First-principles data

r2SCAN meta-GGA gives a Ga atom (with a share of the trapped electrons; neighbours O at 1.85, 1.92 and 1.93 Å; nearest metal Ga at 2.42 Å; 3.63 Å from the defect) at interstitial H (charge -1; as a hydroxyl; nearest metals Zn at 2.5 Å, Ga at 2.7 Å, In at 2.9 Å, Ga at 3.3 Å and Ga at 3.6 Å) in InGaZnO4 in a low-density amorphous state at 5.24 g/cm³ (remark: such values missed their lab check; a learned potential made the glass; metals trap two of the electrons, and in HSE06 such forms are almost never as stable as charge +1; includes a lasting rearrangement of the glass) a C_Q(⁷¹Ga) of -29.7 MHz and a quadrupolar asymmetry of 0.11.